Simulation summary

compound, method, "d(Zr-Cl), centre to ligand [Å]", "d(Zr-N), centre to ligand [Å]", intrinsic atomic orbital charge on the central Zr [e], net Bader charge on the Zr center [e]
gaseous ZrCl3(NH2), PBE0-D3(BJ), 2.336, 1.989, 1.34, 2.40